Calculated properties

## LiNbO3-type LiTaO₃, Mn-for-Li substitution
DD-RSH-CAM results
remark: this charge state isn't settled
distance between Mn and its nearest neighbor O in the 0 charge state: 2.07 angstrom
displacement of Mn from the lattice site in charge state 0: 0.03 angstrom

## MgAl₂O₄ spinel (Fd3̄m), Mn-for-Mg substitution
DD-RSH-CAM results
remark: this charge state isn't settled
distance between Mn and its nearest neighbor O in the +5 charge state: 1.69 angstrom
displacement of Mn from the lattice site in charge state +5: 0.01 angstrom
distance between Mn and its nearest neighbor O in the +2 charge state: 1.76 angstrom
displacement of Mn from the lattice site in charge state +2: 0.02 angstrom
distance between Mn and its nearest neighbor O in the +1 charge state: 1.88 angstrom
displacement of Mn from the lattice site in charge state +1: 0.02 angstrom